MgCuSn (space group #216); r2SCAN meta-GGA; net magnetization: 0.0 μB/atom
HfW2Re (space group #225); r2SCAN meta-GGA; net magnetization: 0.0 μB/atom
ZrW2N4 (space group Pmc21); r2SCAN meta-GGA; net magnetization: 0.0 μB/atom
CoScTe (space group #216); DFT (PBEsol); net magnetization: 0.0 μB/atom
Ba7Mn4O15 (space group #14); r2SCAN+U; net magnetization: 0.0 μB/atom
BaLa2MnSe5 (space group #140); r2SCAN meta-GGA; net magnetization: 0.0 μB/atom
Sr10(AsO4)6(O2) (space group #147); r2SCAN meta-GGA; net magnetization: 0.0 μB/atom
Be12BC5 (space group #123); r2SCAN meta-GGA; net magnetization: 0.0 μB/atom
BeNbTe (space group #63); r2SCAN+rVV10; net magnetization: 0.0 μB/atom
K3CuSn4 (space group Pmmn); HSE06 hybrid DFT; net magnetization: 0.0 μB/atom
Sc4MgO (space group C2/c); r2SCAN meta-GGA (remark: the magnetic order is undecided); net magnetization: 0.3 μB/atom
BaSr3Pd2O6 (space group Pmm2); r2SCAN meta-GGA; net magnetization: 0.0 μB/atom
CaB4 (space group Pnma); r2SCAN meta-GGA; net magnetization: 0.0 μB/atom
PaRuSiP7 (space group P-3); r2SCAN meta-GGA; net magnetization: 0.0 μB/atom
HfTi4N5 (space group #139); r2SCAN meta-GGA; net magnetization: 0.0 μB/atom
rock salt HfC; r2SCAN meta-GGA; net magnetization: 0.0 μB/atom